First-principles data

| compound | symmetry | system | functional | remark | result | experiment |
|---|---|---|---|---|---|---|
| Ba2Mg6PbSi2 | Cm | - | DFT-HSE06 | doubtful: it includes the strain energy of another functional's geometry | ΔE_f -0.28 eV per atom | - |
| alpha-nickel molybdate | C2/m | biaxially strained by +0.8% in the (100) plane | r²SCAN+rVV10 | - | theoretical bandgap energy 2.31 eV | unstrained NiMoO4 (C2/m): band gap = 2.2 eV |
| cubic Ni6PtPd | Fm-3m | - | EAM (force field) | without LO-TO splitting | highest-frequency Γ mode without LO–TO splitting 305 cm^-1 | - |
| B2 magnesium oxide | - | at 8 GPa | DD-RSH-CAM | - | theoretical smallest direct gap 7.550 eV | MgO (Fm-3m) at ambient pressure: band gap = 8.0 eV (probably optical gap) |